When missing oxygen atom in amorphous Al-Sn-Zn oxide with Al, Sn and Zn in the atomic ratio 1:2:4 is calculated with r²SCAN (remark: a learned potential made the glass; probably too shallow; leaves out levels buried in the valence band), the σ of the occupied KS defect level over sites, charge 0 is 0.23 eV.
When an O vacancy in amorphous In-Si oxide (In:Si = 14:1) is calculated with HSE06 (remark: a learned potential made the glass; probably too shallow; leaves out levels buried in the valence band; some of its traps are shallow in r2SCAN, and may ionise in a larger cell), the σ of the occupied KS defect level over sites, charge 0 is 0.45 eV.
We ran HISS on an O vacancy in amorphous Sn-Zn oxide (Sn:Zn = 1:2) (remark: a learned potential made the glass; leaves out levels buried in the valence band; some of its traps are shallow in r2SCAN, and may ionise in a larger cell) and found that its σ of the occupied KS defect level over sites, charge 0 is 0.42 eV.
When H_O in a-InHfO (In:Hf = 5:1) is calculated with HISS (remark: a learned potential made the glass; not checked against measurements; leaves out levels buried in the valence band; some of its traps are shallow in r2SCAN, and may ionise in a larger cell), the σ of the occupied KS defect level over sites, charge -1 is 0.48 eV.
When one H atom captured in an O vacancy in a-InAlZnO_x (In:Al:Zn = 3:1:2) is calculated with HISS (remark: a learned potential made the glass; not checked against measurements; leaves out levels buried in the valence band; some of its traps are shallow in r2SCAN, and may ionise in a larger cell), the σ of the occupied KS defect level over sites, charge -1 is 0.31 eV.
When an O vacancy holding one H in amorphous In-Ga-Sn oxide (In:Ga:Sn = 1:1:1) is calculated with DD-PBE0 (remark: a learned potential made the glass; not checked against measurements; leaves out levels buried in the valence band; some of its traps are shallow in r2SCAN, and may ionise in a larger cell), the σ of the occupied KS defect level over sites, charge -1 is 0.68 eV.